First-principles data

YClIBr (C2); rVV10; conduction-band effective mass 1.24 mₑ
RuNiCuAl3 (Amm2); PBEsol (remark: without LO-TO splitting); highest optical phonon frequency at Γ 389 cm⁻¹
SrAl2Te2Se2 (Pnc2); r2SCAN+D4; calculated smallest direct gap 2.749 eV
Sr2Ca2Mg2P2BiSb (Cm); r²SCAN (remark: doubtful); εs 15